First-principles data

monoclinic HfO2 (P2_1/c), Zr incorporated on the Hf sublattice neighboring Mg incorporated on the Hf sublattice by DFT-HSE06 (remark: the host may rearrange around Mg_Hf–Zr_Hf(+1); a lower state of Mg_Hf–Zr_Hf(+1) may be missing) → net spin moment (charge +1) 1 μB
α-Al2O3 (R-3c), missing Al atom neighboring La incorporated on the Al sublattice by DFT-HSE06 (remark: La_Al–v_Al(-3) may not be converged; La_Al–v_Al can rearrange into a lower defect) → net spin moment (charge -3) 0 μB